{"formula": "the reaction Ti(N(CH3)2)3(Cp)* → Ti(cyclo[CCHCHCHCH])(N(CH3)2)3* + H* on Si-terminated C54-TiSi2(111) precovered with 4.4 I per nm²", "case": "1.82 nm² cell", "xc": "optB88-vdW//rev-vdW-DF2", "remark": "the same calculation in rev-vdW-DF2 missed its lab check on clean surfaces' barriers; the layer rearranges into a higher form than its reference, and a lower one may exist", "activation energy from the adsorbed reactant [eV]": 1.06, "transition-state level on the energy profile, with the gas-phase reactant as zero [eV]": 0.25}